First-principles data

With HSE06, we obtain for MgScAu2Si2 (magnesium scandium gold silicide) in P-6m2 an electronic DOS in a window of about ±0.2 eV centered on the Fermi energy of 0.287 states/eV per atom, a Hill shear modulus of 58.16 GPa, a Young's modulus (Voigt–Reuss–Hill average) of 148.3 GPa, an elastic modulus C11 of 220.7 GPa, an elastic modulus C12 of 91.91 GPa and an elastic modulus C13 of 60.80 GPa.
With HSE06, we obtain for TiP-type ZrAs in P63/mmc (at 5 GPa) an electronic DOS in a window of about ±0.2 eV centered on the Fermi energy of 0.230 states/eV per atom.
With AM05, we obtain for SnSi4Ge2C in Pm (+1% biaxial strain in the (001) plane) an electronic DOS in a window of about ±0.2 eV centered on the Fermi energy of 0.122 states/eV per atom.
With PBEsol, we obtain for Ag2Pd3Zn in P4/mmm an electronic DOS in a window of about ±0.2 eV centered on the Fermi energy of 0.315 states/eV per atom, a Hill shear modulus of 47.50 GPa, a Young's modulus (Voigt–Reuss–Hill average) of 129.5 GPa, an elastic modulus C11 of 209.5 GPa, an elastic modulus C12 of 111.7 GPa and an elastic modulus C13 of 150.4 GPa.
With OFR2, we obtain for LuMo2Si2 (lutetium molybdenum silicide) in I4/mmm an electronic DOS in a window of about ±0.2 eV centered on the Fermi energy of 0.806 states/eV per atom.
Calculations on BaAuIn3 in I4mm (+2% biaxial strain in the (110) plane, other dimensions held) with MS2 yield an electronic DOS in a window of about ±0.2 eV centered on the Fermi energy of 0.411 states/eV per atom.
Calculations on rock-salt scandium monosulphide in Fm-3m ([001] axis strained uniaxially by -2.25%) with r2SCAN yield an electronic DOS in a window of about ±0.2 eV centered on the Fermi energy of 0.500 states/eV per atom, an average band velocity magnitude at EF of 7.592 10⁵ m/s, an elastic strain energy of 7.984 meV atom⁻¹ and a tension-positive uniaxial stress of -6.606 GPa.
Calculations on Ti5Mo3 in Im-3m with PBEsol yield an electronic DOS in a window of about ±0.2 eV centered on the Fermi energy of 1.618 states/eV per atom, a Hill shear modulus of 38.14 GPa, a Young's modulus (Voigt–Reuss–Hill average) of 106.4 GPa, an elastic modulus C11 of 220.2 GPa, an elastic modulus C12 of 141.8 GPa and an elastic modulus C44 of 37.45 GPa.